Computed values

[MS-PBEl] TaNbMnRu₃ in I4/mmm (remark: doubtful: it includes the strain energy of another functional's geometry): energy of mixing from Ta2MnRu3 and Nb2MnRu3 in the P4/mmm structure = -0.724 meV/atom